First-principles data

triclinic Ge2Bi5 in No. 2; r2SCAN+rVV10; mean atomic volume 32.2 Å^3/atom
hexagonal Ba3TiN3 in No. 176; DFT (r2SCAN); mean atomic volume 24.2 Å^3/atom
FeAlRh2O6 in R3; r2SCAN+U; mean atomic volume 10.0 Å^3/atom
triclinic SrInO2(NO2) in No. 2; DFT (r2SCAN); mean atomic volume 13.7 Å^3/atom
orthorhombic NaFe2SbO6 in No. 57; r2SCAN+U; mean atomic volume 11.7 Å^3/atom
monoclinic NdFeTe3 in No. 12; r2SCAN+rVV10; mean atomic volume 28.7 Å^3/atom
monoclinic Y2ZrGeSe6 in No. 14; HSE06+D3; mean atomic volume 22.9 Å^3/atom
hexagonal SrCo6O11 in No. 194; r2SCAN+U; mean atomic volume 9.6 Å^3/atom